DFT results

rhombohedral Ru3Ta(0001) (R-3m, #166), 21.9 Å thick film by r2SCAN+SOC => electron work function 4.6 eV
trigonal V3TiC2P2(11-20) (P3m1, #156), 4.6 Å thick film by DFT (r2SCAN) => electron work function 4.4 eV
monoclinic Pd5Ti2(001) (C2/c, #15), 7.1 Å thick film by DFT (r2SCAN) => electron work function 4.1 eV
cubic CrNb(110) (Pm-3m, #221), 6.5 Å thick film by DFT (PBEsol) => electron work function 4.7 eV